Compound	Space group	System	Functional	Quadrupole coupling eQVzz/h of ²⁷Al [MHz]	Net spin on the atom (in its Voronoi cell) [electrons]
2H-aluminium nitride	-	cobalt substitutional on aluminum (Co_Al), charge -2, spin 1, about C1 symmetry, nucleus: Al with 4 N at 1.81 to 1.92 Å, 3.15 Å from the atom with the most spin	PBEsol on HSE06 geometries	-6.81	-0.004
α-aluminum(III) oxide	R-3c	copper-carbon pair (Cu_i–C_O), charge +1, spin 1, about C1 symmetry, nucleus: Al with 5 O at 1.84 to 2.10 Å and 1 C at 1.97 Å, 1.97 Å from the atom with the most spin	DD-PBE0 on HSE06 geometries	-9.90	0.034